Simulation summary

| Crystal | Space group | Functional | Result |
|---|---|---|---|
| NaNiCo₂F₈ | Cmmm | DFT-HSE06 | calculated lowest direct bandgap 0.55 eV |
| Cs₂TeI₄Cl₂ | I4/mmm | DFT-r2SCAN | r2SCAN band gap before spin-orbit correction 1.60 eV |